First-principles data

According to hybrid DFT (HSE06), MnSbF9 (P-3) has a calculated band gap of 4.85 eV. At the derived from HSE06, and from the study of doping limits (r2SCAN, against HSE06's band edges) level, monoclinic Li2MgSiTe4 (Pc) shows a separation of the n-type and p-type Fermi-level pinning energies of 0.70 eV.